{"formula": "triclinic C8H8OSe2", "sg": "P-1", "xc": "rVV10", "formation energy from the elements [eV atom⁻¹]": -0.1}